Calculated properties

BAs doped to 10^18.2 cm⁻³ with beryllium, grown at 825 °C in 10^−3.5 bar of hydrogen with the anion chemical potential a fraction 1 of the way from the anion-poor to the anion-rich limit, and subsequently annealed at 575 °C by VASP (PBEsol) (remark: in holes, at the solubility limit) -> common logarithm of the doping limit per cubic centimetre 19.72
Ba in 30 nm of Al9Ga11In16N36 by VASP (PBE+U) -> defect level position above E<sub>v</sub> 1.109 eV, capture barrier for electrons 0.203 eV, common logarithm of the Shockley–Read–Hall recombination lifetime -7.41 s
BaCdZnO<sub>3</sub> (space group Imm2) by DFT (r2SCAN) -> net magnetic moment μ 0.00 μB/atom
B2 CuZn by DFT (r2SCAN) -> crystallographic density D<sub>x</sub> 8.61 g cm⁻³, energy relative to competing phases 2 meV atom⁻¹, atomisation energy per atom 2.79 eV per atom, density of states at the Fermi energy 0.23 per eV per atom; vs observed: density = 8.32 g/cm³ (zhanghengite, calculated from X-ray cell)
K<sub>5</sub>AlS<sub>4</sub> (space group I-4) by DFT (r2SCAN) -> crystallographic density D<sub>x</sub> 1.85 g cm⁻³, atomisation energy per atom 3.34 eV per atom
ZnSbO<sub>2</sub>Br (space group P4mm) by hybrid DFT (HSE06) -> calculated band gap E<sub>g</sub> 2.97 eV
Ti/ZnSe(1 ML)/Ge(110) by our DFT code (LDA) -> electron SBH 1.08 eV
CsBCl4 (space group Pnma) by r2SCAN+rVV10 -> stabilisation energy of the self-trapped hole relative to the delocalised hole 1.09 eV, position of the hole polaron level relative to the valence band edge 2.82 eV
ThCu<sub>2</sub>Sn<sub>2</sub> (space group P4/nmm) by r2SCAN+rVV10 -> ΔE<sub>f</sub> -0.40 eV per atom
Rb2SiF6 (space group P-3m1) by DFT (r2SCAN) -> crystallographic density D<sub>x</sub> 3.87 g cm⁻³, energy relative to competing phases 7 meV atom⁻¹, atomisation energy per atom 4.68 eV per atom; vs observed: Rb2SiF6 (Fm-3m): density = 3.3383 g/cm³ (293 K)
(010)-oriented La<sub>9</sub>InN<sub>6</sub> surface (space group Cmmm) by DFT (PBE) -> E<sub>vac</sub> − E<sub>F</sub> 2.10 eV
La2AgAu (space group Fm-3m), (211) surface by DFT (PBE) -> surface energy 0.77 J m⁻²
Ca<sub>4</sub>GeN<sub>4</sub> (space group P-43n) by the study of doping limits (r2SCAN, against HSE06's band edges) -> p-type pinning level E<sub>pin</sub> − E<sub>VBM</sub> 0.50 eV, upper limit of the Fermi level under n-type doping, measured down from the CBM 1.66 eV
HgCd<sub>2</sub>F<sub>6</sub> (space group Immm) by r2SCAN+rVV10 -> average electron effective mass 0.40 mₑ
(10-12)-oriented ψ-Au<sub>3</sub>In<sub>2</sub> surface by r2SCAN+rVV10 -> E<sub>vac</sub> − E<sub>F</sub> 4.65 eV
Fe<sub>2</sub>BeSi (space group Fm-3m), no spin by DFT (r2SCAN) -> mean atomic volume 9.5 A^3/atom
CsCl-type rhodium aluminide by DFT (PBEsol) -> mean atomic volume 13.1 A^3/atom
YTh3N5 (space group P3m1) by DFT (r2SCAN) -> ΔE<sub>f</sub> -1.78 eV per atom
Pa<sub>2</sub>NiIn<sub>4</sub>Bi<sub>2</sub> (space group I4/mmm) by DFT (r2SCAN) -> ΔE<sub>f</sub> -0.23 eV per atom
KCaP (space group Pnma) by r2SCAN+U, at the excited state's structure -> Eu(II) 5d level depth ΔE below the host CB edge 0.24 eV
Cu<sub>7</sub>Sn<sub>2</sub>S<sub>8</sub> (space group Pm) by DFT (r2SCAN) -> crystallographic density D<sub>x</sub> 4.86 g cm⁻³, energy relative to competing phases 45 meV atom⁻¹, atomisation energy per atom 3.74 eV per atom, density of states at the Fermi energy 0.31 per eV per atom
(111)-oriented Cu3Au-type ScIr<sub>3</sub> surface by RPBE -> E<sub>ad</sub> of O using RPBE -0.26 eV, difference in energy of adsorption (N minus O) at the GGA-RPBE level -0.78 eV
Ra<sub>5</sub>Nb<sub>2</sub>O<sub>9</sub>(O<sub>2</sub>) (space group Cm) by DFT (r2SCAN) -> calculated minimum direct band gap 3.42 eV
ZrN-gated HfO<sub>2</sub>/SiO<sub>2</sub> (t_HfO<sub>2</sub> = 2.3 nm, t_SiO<sub>2</sub> = 0.7 nm, Al ×2 and Ti ×1 in cap plane, V<sub>O</sub> ×3 in O plane, vacancy ×4 in contact plane, O ×2 in 2nd plane) by VASP (PBE) -> threshold gate voltage 1.00 V, channel charge density 5.57e-06 10¹²/cm², effective work function 5.21 eV
RbOH (rubidium hydroxide) (space group Cmc2<sub>1</sub>) by r2SCAN+rVV10 -> net magnetic moment μ 0.00 μB/atom
GeH3(CN) by VASP (vdW-DF2) -> molar volume (V<sub>M</sub>) 52.1 cm³/mol, mass per unit volume 1.95 g cm⁻³
Be<sub>2</sub>(BO<sub>3</sub>)(OH) (space group P2<sub>1</sub>), (001) slab by r2SCAN+rVV10 -> surface energy 0.87 J m⁻²
ScB<sub>6</sub>S<sub>4</sub> (space group R-3) by hybrid DFT (HSE06) -> calculated band gap E<sub>g</sub> 1.44 eV
Ti<sub>4</sub>NbTe<sub>4</sub> (space group I4/m) by DFT (r2SCAN) -> mean atomic volume 21.9 A^3/atom
B1 calcium monoselenide by DFT (r2SCAN) -> mean atomic volume 26.1 A^3/atom
CdGeI<sub>3</sub> (space group P-31m) by r2SCAN+D4 -> ΔE<sub>f</sub> -0.26 eV per atom
ThP (thorium monophosphide) (space group Fm-3m) by DFT (r2SCAN) -> ΔE<sub>f</sub> -1.74 eV per atom; vs observed: formation enthalpy = -83.2 kcal/mol, or -1.8 eV/atom (single crystal, 298 K)